Computed values

With PBEsol, we obtain for NaLiTa2O6 in R32 a crystallographic density Dx of 7.171 g/cc, an average distance from each atom to its closest neighbor of 2.021 angstrom, a cell length a of 5.358 angstrom, a cell length c of 13.63 angstrom and a mean Na-site bond distance (CN = 12) of 2.743 angstrom.

Calculations on YScAlN3 in Imm2 (+1.2% uniaxial strain along [001]) with PET-OMAD-S (machine-learned potential) yield an E_strain of 1.890 meV atom⁻¹ and a uniaxial tensile stress (negative in compression) of 4.358 GPa.